When orthorhombic Rb$_4$I$_3$BrF$_4$ (space group Amm2) (+1.5% [001] uniaxial strain, lateral dimensions fixed) is calculated with r²SCAN, the energy relative to the unstrained cell is 1.101 meV/atom and the uniaxial stress, positive in tension is 0.767 GPa.